Computed values

Compound, Case, Theory, Remark, Core-level Ga 2p binding-energy shift (relative to its element's mean in the defect-free film) [eV]
amorphous InGaZnO4 of low density (5.53 g/cm³), "Ga atom (with a share of the trapped electrons; neighbours O at 1.88, 1.93 and 1.95 Å; nearest metal Zn at 2.55 Å; 1.63 Å from the defect) at an O vacancy (charge 0; the missing O was bonded to 1 In, 1 Ga and 2 Zn; nearest metals Ga at 1.6 Å, Zn at 1.8 Å, In at 2.2 Å, Zn at 2.6 Å and Ga at 3.5 Å)", HSE06 ΔSCF on r²SCAN geometries, not checked against measurements; a learned potential made the glass, -0.54